An O atom (bonded to 3 In and 1 Ga; 3.05 Å from the defect) at an O vacancy holding one H (charge +1; as H on metal; the missing O was bonded to 1 In, 1 Ga and 1 Zn; nearest metals Ga at 2.0 Å, In at 2.3 Å, Zn at 2.5 Å, Ga at 2.8 Å and Ga at 3.2 Å) in amorphous InGaZnO4 was studied in r2SCAN (remark: such values missed their lab check; a learned potential made the glass), where its quadrupole coupling C_Q of ¹⁷O equals 1.41 MHz and its field-gradient asymmetry η equals 0.13.